crystal; symmetry; method; remark; formation energy [eV/atom]
CaMg2Cu4; I4/mcm; DFT (LDA); doubtful: it includes the strain energy of another functional's geometry; -0.04
SnPdAuAg; F-43m; DFT-PBEsol; -; -0.23
Ca2AgGa3Ge4; P-4m2; DFT-r2SCAN; -; -0.27
PdPtSi2; Pmn21; DFT-r2SCAN; -; -0.61